Simulation summary

## zirconium tantalum carbide ZrTa3C4 (space group C2/m), uniaxial [100] strain of +0.8%
vdW-DF-cx results
density of states within about 0.2 eV of the Fermi energy: 0.299 states/eV per atom

## niobium aluminum nitride Nb2AlN (space group P6_3/mmc)
DFT-PBEsol results
B0: 207 GPa